Calculated properties

Task: estimate the rev-vdW-DF2 result for the band of the O-H stretch of hydrogen-bonded OH bonded to Si (the highest in wavenumber of 3 such; one mode per cell) at the reacting site after the step O-H* + SiMe3(OEt) → O-SiMe2(OEt)* + CH4 on a-SiO2 (4.1 OH/nm²) (1.5 nm² per periodic cell) (remark: not checked against measurements; one small patch, and a learned potential made the glass; the product may have lower forms).
Answer: infrared band strength per cell for out-of-plane polarisation 10 km/mol

Task: estimate the r2SCAN+rVV10 result for the band of the antisymmetric Si-C stretch of C bonded to four Si (mixed with the rock of SiH3 bonded to C; the higher in wavenumber of 2 such; 2 modes per cell) at the reacting site after the step Si2H6(g) → SiH3* + SiH3* (at the two atoms of one dimer (bare Si and bare C)) on (2×1) Si(001) with H termination everywhere else (2.4 nm² per periodic cell) (remark: not checked against measurements; the product may have lower forms).
Answer: infrared band strength per cell for out-of-plane polarisation 7.9 km/mol